First-principles data

With HISS, we obtain for Sb incorporated on the Sn sublattice (SbSn) (site 2 of 3) in monoclinic intermetallic CaPd₆Sn₆ (C2/m, no. 12) (1 in 12) a density of states within about 0.4 eV of the Fermi energy of 0.304 states/eV per atom.

With DFT (PBEsol), we obtain for neutral Fe on the Cu site (FeCu) in tetragonal Ti₂FeRh₂CuAl₂ (P4̄m2, no. 115) (32-atom cell) a density of states within about 0.4 eV of the Fermi energy of 0.479 states/eV per atom.